DFT-r2SCAN gives monoclinic F8RaSc2 [#5] a me* along b of 5.8 m₀ and an effective mass of electrons along the crystallographic c axis of 12 m₀.
r²SCAN+U+rVV10 gives trigonal Cl2H2MgNiO2 [#156] an in-plane (ab) electron effective mass of 3.3 m₀.
DFT-r2SCAN predicts that tetragonal CuGdOTe [#129] has an in-plane (ab) electron effective mass of 2.4 m₀ and an effective mass of electrons along the crystallographic c axis of 0.91 m₀.
DFT-r2SCAN predicts that Sr2MgWO6 [P21/c] has a me* along b of 1.2 m₀, an electron effective mass along a of 1.2 m₀ and a me* (⊥ ab) of 2.0 m₀.
r²SCAN+rVV10 predicts that trigonal Cl6CsMgRh [#149] has an in-plane (ab) electron effective mass of 8.9 m₀ and an effective mass of electrons along the crystallographic c axis of 14 m₀.
DFT-r2SCAN gives trigonal AgCrO4Rb [#159] an in-plane (ab) electron effective mass of 13 m₀ and an effective mass of electrons along the crystallographic c axis of 42 m₀.
DFT-r2SCAN gives monoclinic Cu3PSSe3 [#8] a me* along b of 0.29 m₀, a conduction-band effective mass at 22° from the normal to the (001) plane of 0.52 m₀ and an effective electron mass at 22° to the a direction of 0.58 m₀.
r²SCAN+rVV10 predicts that rhombohedral BrCdCl [#160] has an in-plane (ab) electron effective mass of 0.33 m₀ and an effective mass of electrons along the crystallographic c axis of 0.36 m₀.
r²SCAN+rVV10 predicts that tetragonal BiEuFr [#129] has an in-plane (ab) electron effective mass of 0.27 m₀ and an effective mass of electrons along the crystallographic c axis of 0.35 m₀.
r²SCAN+U predicts that monoclinic NbO4V [#14] has an effective mass of electrons along the crystallographic c axis of 0.54 m₀, a me* along b of 1.4 m₀ and a conduction-band effective mass along the bc-plane normal of 8.2 m₀.
DFT-r2SCAN predicts that orthorhombic CsLiO6P2 [#43] has an effective mass of electrons along the crystallographic c axis of 0.51 m₀, an electron effective mass along a of 0.52 m₀ and a me* along b of 0.52 m₀.
r²SCAN+U+rVV10 gives monoclinic Co(OH)2 (cobalt dihydroxide) [#12] an effective electron mass at 3° to the a direction of 0.55 m₀, a me* along b of 0.77 m₀ and a conduction-band effective mass at 3° from the normal to the (001) plane of 0.83 m₀.
DFT-r2SCAN gives monoclinic Ge4Lu6O17 [#13] an effective electron mass at 15° to the a* axis of 0.41 m₀, a me* along b of 0.42 m₀ and an electron m* at 15° relative to the c axis of 0.46 m₀.
DFT-r2SCAN gives monoclinic F6K3Sm [#14] a conduction-band effective mass at 3° from the normal to the (001) plane of 0.57 m₀, an effective electron mass at 3° to the a direction of 0.59 m₀ and a me* along b of 0.60 m₀.
r²SCAN+U predicts that orthorhombic CaMo2O4 [#59] has a me* along b of 0.81 m₀, an electron effective mass along a of 1.1 m₀ and an effective mass of electrons along the crystallographic c axis of 1.5 m₀.
DFT-r2SCAN gives orthorhombic O6RbTaW [#74] an electron effective mass along a of 0.87 m₀, an effective mass of electrons along the crystallographic c axis of 3.3 m₀ and a me* along b of 5.2 m₀.
DFT-r2SCAN gives CsK2Tl3F6 [C2/m] a me* along b of 0.39 m₀, a conduction-band effective mass at 2° from the normal to the (001) plane of 1.4 m₀ and an effective electron mass at 2° to the a direction of 3.8 m₀.
r²SCAN+rVV10 predicts that monoclinic HgTe3Zn2 [#9] has an effective electron mass at 12° to the a* axis of 0.081 m₀, a me* along b of 0.083 m₀ and an electron m* at 12° relative to the c axis of 0.087 m₀.
DFT-r2SCAN predicts that monoclinic CaLa2O6Pt [#14] has a me* along b of 1.9 m₀, an effective electron mass at 4° to the a* axis of 2.7 m₀ and an electron m* at 4° relative to the c axis of 2.9 m₀.
DFT-r2SCAN gives rhombohedral K2O12PtTe3 [#166] an in-plane (ab) electron effective mass of 0.55 m₀ and an effective mass of electrons along the crystallographic c axis of 0.70 m₀.
DFT-r2SCAN predicts that langasite-type Ga5La3O14Sn has an in-plane (ab) electron effective mass of 0.44 m₀ and an effective mass of electrons along the crystallographic c axis of 0.42 m₀.
r²SCAN+rVV10 predicts that orthorhombic C6H4Cu2N2S2 [#40] has an effective mass of electrons along the crystallographic c axis of 0.87 m₀, an electron effective mass along a of 2.3 m₀ and a me* along b of 2.7 m₀.
r²SCAN+rVV10 gives monoclinic Cs2PaS4Tl [#10] a me* along b of 3.2 m₀ and a conduction-band effective mass at 3° from [101] of 15 m₀.
r²SCAN+rVV10 gives monoclinic Cs3S6TmY2 [#12] an electron effective mass along a of 0.44 m₀, a me* along b of 0.45 m₀ and a me* (⊥ ab) of 0.56 m₀.
DFT-r2SCAN gives Li3Hg2SbO6 [C2/m] a me* along b of 0.27 m₀, an effective electron mass at 6° to the a direction of 0.33 m₀ and a conduction-band effective mass at 6° from the normal to the (001) plane of 0.47 m₀.
r²SCAN+U+rVV10 gives orthorhombic CoMoO6Te [#18] an electron effective mass along a of 0.98 m₀, a me* along b of 1.5 m₀ and an effective mass of electrons along the crystallographic c axis of 23 m₀.
r²SCAN+rVV10 predicts that AuGa2Cl8 [C2/m] has a conduction-band effective mass at 13° from [101] of 28 m₀.
r²SCAN+rVV10 gives monoclinic C19H15N3OS [#4] a conduction-band effective mass at 5° from [10−1] of 9.4 m₀, a me* along b of 9.6 m₀ and a conduction-band effective mass at 2° from [101] of 16 m₀.
DFT-r2SCAN predicts that monoclinic AgCaF6Pd [#15] has a conduction-band effective mass at 15° from [101] of 3.5 m₀, a me* along b of 7.0 m₀ and a conduction-band effective mass at 11° from [10−1] of 26 m₀.
r²SCAN+rVV10 predicts that orthorhombic BrCl2CsLi2 [#63] has an electron effective mass along a of 0.42 m₀, a me* along b of 0.43 m₀ and an effective mass of electrons along the crystallographic c axis of 0.43 m₀.
DFT-r2SCAN predicts that monoclinic GaH3Li [#14] has an effective electron mass at 21° to the a direction of 0.42 m₀, a me* along b of 0.71 m₀ and a conduction-band effective mass along the [101] axis of 3.1 m₀.
r²SCAN+rVV10 predicts that triclinic C6H6CdN4O4 [#2] has an electron m* at 5° relative to the c axis of 2.9 m₀, a conduction-band effective mass at 10° from [110] of 14 m₀ and a conduction-band effective mass at 10° from [1−10] of 28 m₀.